DFT results

At the r2SCAN+rVV10 level, triclinic Mo2O35V2W8 (P-1) shows a bulk modulus B of 150 GPa.